First-principles data

Mn<sub>3</sub>N<sub>2</sub> (manganese(II) nitride) (space group I4/mmm), ε_[001] = -3%, uniaxial by r2SCAN meta-GGA (remark: not the ground state) → magnetic moment per atom 1.8 μB/atom
GeP<sub>2</sub>Pb (space group I-42d) by GGA-PBEsol → cell volume per atom 23 Å^3/atom
IrTa<sub>9</sub> (space group C2/m), ε_[010] = +1%, uniaxial by GGA-PBEsol → density of states within about 0.2 eV of the Fermi energy 0.901 states/eV per atom, strain energy per atom 0.976 meV per atom, uniaxial stress σ (positive in tension) 1.933 GPa
Sr2MgH6 (space group P-3m1), -1% uniaxial strain along [11-20] by HSE06 hybrid DFT → calculated min. direct gap 4.161 eV, strain energy per atom 0.391 meV per atom, uniaxial stress σ (positive in tension) -0.933 GPa
Ca2SnO4 (space group Pbam) by HSEsol → calculated min. direct gap 4.455 eV [measured: band gap 5.05 eV]
VS (space group Cmcm), on the lattice of VSe by GGA-PBEsol → maximum zone-centre phonon frequency ω<sub>max</sub> of the modelled cell 301.7 cm-1, maximum local spin moment 2.103 Bohr magnetons
F<sub>6</sub>NiTa (space group Fm-3m) by MACE-MPA-0 (machine-learned potential) → shear modulus (VRH average) 22.10 GPa, polycrystalline Young's modulus (Hill) 59.62 GPa, C<sub>11</sub> 178.0 GPa, C<sub>12</sub> 9.38 GPa, C<sub>44</sub> 4.75 GPa, polycrystalline Poisson's ratio ν (Hill average) 0.348
SnTe<sub>2</sub>Zn (space group P3m1) by BEEF-vdW → formation energy from the elements -0.3 eV per atom